DFT results

crystal & symmetry & case & theory & remark & result \\
\hline
rhombohedral Ga$_{3}$AlPAs$_{3}$ & R3m & - & r2SCAN & - & V/N 22.1 Å^3/atom \\
triclinic MgIn$_{2}$SeS$_{2}$Te & P1 & constrained to the MgGa$_{2}$SeS$_{2}$Te lattice & r2SCAN & without LO-TO splitting & ω$_{max}$(Γ) 377 1/cm \\